First-principles data

With r²SCAN, we obtain for Cd12Gd3Ca [P-6m2] a net moment of 1.42 μB per atom. Calculations on MoReNb4 [Cmmm] with r²SCAN yield a longest distance from Mo to its first shell of neighbours of 2.769 Å.